DFT results

formula	case	theory	remark	result
H<sub>3</sub>PO<sub>4</sub> attack on an Al(OH)<sub>2</sub>(H<sub>2</sub>O)-OAl(OH)<sub>2</sub>(H<sub>2</sub>O) cluster representing Al<sub>2</sub>O<sub>3</sub> with Al–O bond rupture in aqueous medium	3 further explicit waters, etchant at 1 mol/L, an alternative to the lowest path found, a path on which the metal first binds the new group	ωB97M-V/SMD//B3LYP-D4	this method missed its lab check; the metal has fewer neighbors than in many solids, so may react far more easily than its film; the metal may hold too few waters; ωB97M-V's barriers on metals are below measured ones; forms with a further bridge, which can be much lower, were left out	ΔG‡(25 °C, largest rise from reactants or any earlier minimum) 51.7 kJ/mol
the aqueous oxidation of the Si-Ge bond of Si(OSiH3)3-GeH3 (a cluster model of SiGe under its native oxide) by HO2⁻	3 further explicit waters, etchant at 1 mol/L, multistep oxidation	r2SCAN-D4/SMD//B3LYP-D4	this method missed its lab check; ωB97M-V's barriers for Ge and SiGe are far above those from measured etch rates	ΔG‡(25 °C, largest rise from reactants or any earlier minimum) 31.4 kJ/mol; log10 of the per-bond transition state theory rate in s⁻¹ at 25 °C in 1 M etchant 7.3
the aqueous cleavage of the Si-N bond of Si(NHSiH3)(OSiH3)(OH)-NHSiH3 (a cluster model of silicon oxynitride) by HF2⁻	3 further explicit waters, etchant at 1 mol/L, associative path	PBE0-D3(BJ)/SMD//B3LYP-D4	this method missed its lab check; ωB97M-V's Si-N barriers are far below those from measured etch rates	ΔG‡(25 °C, largest rise from reactants or any earlier minimum) 50.1 kJ/mol; log10 of the per-bond transition state theory rate in s⁻¹ at 25 °C in 1 M etchant 4.0
the aqueous oxidation of the Ge-Ge bond of Ge(OH)3-GeH3 (a cluster model of germanium) by HO2⁻	3 further explicit waters, etchant at 1 mol/L, multistep oxidation	PBE0-D3(BJ)/SMD//B3LYP-D4	this method missed its lab check; ωB97M-V's barriers for Ge and SiGe are far above those from measured etch rates	ΔG‡(25 °C, largest rise from reactants or any earlier minimum) 59.5 kJ/mol; log10 of the per-bond transition state theory rate in s⁻¹ at 25 °C in 1 M etchant 2.4